Calculated properties

HISS run on trigonal Al4PAsSb2 in P3m1, (11-20) face, 8.3 Å thick finished: electron affinity χ = 3.7 eV
r²SCAN+D3(BJ)-ATM run on rhombohedral HfCuNS in R-3m, (11-20) face, 7.2 Å thick finished: electron affinity χ = 4.1 eV
r²SCAN+D3(BJ) run on monoclinic InSb3STe5 in Cm, sheet, 3-layer-thick film (remark: doubtful) finished: electron affinity χ = 4.9 eV
N12 run on Bi2Sb4Se4Te5 in Cm, sheet, 2 layers (remark: doubtful) finished: electron affinity χ = 4.3 eV
LDA run on orthorhombic AlAgS2 in Pna2_1, (010) face, 7.9 Å thick finished: electron affinity χ = 4.2 eV
r²SCAN+rVV10 run on trigonal ZnSnSSe in P3m1, sheet, 2-layer-thick film (remark: doubtful) finished: electron affinity χ = 3.9 eV
r2SCAN run on tetragonal Ag2MgGeTe4 in I-42m, (100) face, 6.3 Å thick finished: electron affinity χ = 4.0 eV
HSEsol run on rhombohedral BiCuS2 in R-3m, (11-20) face, 10.4 Å thick finished: electron affinity χ = 4.1 eV
PBEsol run on monoclinic BiTl5Te4 in C2/m, (100) face, 9.6 Å thick finished: electron affinity χ = 3.4 eV
PBEsol run on AlB2N2P in I-4m2, (100) surface, 8.9 Å film finished: electron affinity χ = 4.0 eV
r²SCAN+D4 run on orthorhombic BiIn2Te in Cmcm, (001) face, 12.3 Å thick finished: electron affinity χ = 4.1 eV
r2SCAN run on rhombohedral AlCdSbSe in R3m, (11-20) face, 10.8 Å thick finished: electron affinity χ = 3.8 eV
LDA run on BZrN2Cl in I-4m2, (100) surface, 7.8 Å film finished: electron affinity χ = 4.4 eV
optPBE-vdW run on orthorhombic KRb2OCl in Cmcm, (110) face, 11.8 Å thick finished: electron affinity χ = 1.8 eV
HSE06+D3(BJ) run on trigonal GeP in P-3m1, sheet, 3-layer-thick film finished: electron affinity χ = 4.4 eV
N12-SX run on CsAgCdTe2 in I-4m2, (100) surface, 6.8 Å film finished: electron affinity χ = 3.0 eV
N12 run on LiC2HO2 in P-1, (010) surface, 9.4 Å film finished: electron affinity χ = 2.9 eV
HISS+SOC run on monoclinic InSb3S6 in P2_1/m, sheet, thickness 1 layer finished: electron affinity χ = 4.5 eV
PBEsol run on monoclinic Sc2Ge2Se5 in Cm, (010) face, 8.2 Å thick finished: electron affinity χ = 3.8 eV
HSE06+D3 run on monoclinic Ga2Te5 in C2/m, sheet, thickness 1 layer finished: electron affinity χ = 3.8 eV
PBEsol run on MgHg2S3 in Imm2, (010) surface, 12.3 Å film finished: electron affinity χ = 4.9 eV
r2SCAN run on SiAs2, neutral As vacancy (V_As) (site 3 of 4) in a sheet, cell size N_atoms = 48 finished: electron affinity χ = 5.2 eV
HISS+SOC run on monoclinic RuPS in P2_1/c, (100) face, 10.7 Å thick finished: electron affinity χ = 4.7 eV
PBEsol run on tetragonal Ra2GeO4 in I4/mmm, (001) face, 20.0 Å thick finished: electron affinity χ = 1.0 eV